DFT results

Formula  Space group  Method  Remark  Highest zone-center phonon frequency [cm⁻¹]
YZn3Co2  Cmmm  DFT-HSE06  without LO-TO splitting  278